{"compound": "cubic ZnS (100)/tetragonal ZnAl₂Se₄ (100) junction, fit 2", "method": "r2SCAN+rVV10 with HSE06 band edges", "valence offset (film less substrate) [eV]": -0.185, "conduction offset (film less substrate) [eV]": -0.00981}
{"compound": "Ho on InAs(110)", "method": "r2SCAN with HSE06 band edges", "remark": "this method failed a lab check: a barrier's change between two contacts on one III–V crystal; this method failed a lab check: a barrier's change between two nitrides or other such compounds on Si or Ge; 4f levels left out", "electron barrier [eV]": -0.616, "hole barrier [eV]": 0.865}